Formula	Space group	Case	Functional	Remark	Result
Ca3S2Te	P-3m1	(0001) in-plane biaxial strain of -0.75%	PET-OMat-S (machine-learned potential)	-	strain-induced change in total energy 0.860 meV per atom; average in-plane stress (σ_xx + σ_yy)/2 (tensile > 0) -0.708 GPa
ZrPt2S2Se4	P3m1	+3% shear strain between [11-20] and [1-100]	vdW-DF2	-	strain-induced change in total energy 3.027 meV per atom; shearing stress (τ) 1.296 GPa
wurtzite GaN	P63mc	+6.75% shear strain between [1-100] and [11-20]	PBEsol+D4	-	strain-induced change in total energy 17.31 meV per atom; shearing stress (τ) 7.338 GPa
A15 triniobium germanide	-	uniaxially strained by +3% along [001]	r2SCAN meta-GGA	doubtful	strain-induced change in total energy 2.948 meV per atom
Al2AsSb	P3m1	(0001) in-plane biaxial strain of -1%	TM	-	strain-induced change in total energy 2.264 meV per atom; average in-plane stress (σ_xx + σ_yy)/2 (tensile > 0) -1.428 GPa
Mg3ZnO4	P4/mmm	-1.5% uniaxial strain along [100]	TM	-	strain-induced change in total energy 2.127 meV per atom; longitudinal stress in uniaxial tension (+) or compression (−) -4.429 GPa
NbCo2Cu	Fm-3m	+0.75% biaxial strain in the (001) plane	PET-OMAD-S (machine-learned potential)	-	strain-induced change in total energy 0.162 meV per atom; average in-plane stress (σ_xx + σ_yy)/2 (tensile > 0) 0.374 GPa
intermetallic NbNi2	Cmcm	(001) in-plane biaxial strain of +1.6%	SevenNet-0 (machine-learned potential)	-	strain-induced change in total energy 6.095 meV per atom; average in-plane stress (σ_xx + σ_yy)/2 (tensile > 0) 4.508 GPa
wurtzite beryllium monoxide	P63mc	(11-20) in-plane biaxial strain of -0.75%	r2SCAN meta-GGA	-	strain-induced change in total energy 1.410 meV per atom; average in-plane stress (σ_xx + σ_yy)/2 (tensile > 0) -3.895 GPa
MgZn2O3	I-4m2	+1% biaxial strain in the (001) plane	MS1	-	strain-induced change in total energy 0.656 meV per atom; average in-plane stress (σ_xx + σ_yy)/2 (tensile > 0) 0.848 GPa
Ga3AlN4 (gallium aluminum nitride)	P3m1	(0001) in-plane biaxial strain of -2.4%	GFN1-xTB (tight binding)	-	strain-induced change in total energy 10.32 meV per atom; average in-plane stress (σ_xx + σ_yy)/2 (tensile > 0) -5.571 GPa
AgAlS2	P3m1	+1.5% biaxial strain in the (11-20) plane, other dimensions held	DFT-LDA	-	strain-induced change in total energy 5.845 meV per atom; average in-plane stress (σ_xx + σ_yy)/2 (tensile > 0) 3.430 GPa
intermetallic Ba2AuIn3	Cm	(001) in-plane biaxial strain of -1.5%	CHGNet 0.3.0 (machine-learned potential)	-	strain-induced change in total energy 0.912 meV per atom; average in-plane stress (σ_xx + σ_yy)/2 (tensile > 0) -0.307 GPa
Al2O3 (aluminum(III) oxide)	R3m	(0001) in-plane biaxial strain of +1.5%	BLYP+D3(BJ)	-	strain-induced change in total energy 6.711 meV per atom; average in-plane stress (σ_xx + σ_yy)/2 (tensile > 0) 7.480 GPa
alpha-silver gallate	-	uniaxially strained by -1% along [0001]	DFT-LDA	-	strain-induced change in total energy 1.575 meV per atom; longitudinal stress in uniaxial tension (+) or compression (−) -4.297 GPa
zincblende mercury(II) telluride	-	uniaxial ε_[110] = -1.5%, ε_⊥ = 0	PBEsol+D3(BJ)	-	strain-induced change in total energy 1.659 meV per atom; longitudinal stress in uniaxial tension (+) or compression (−) -1.048 GPa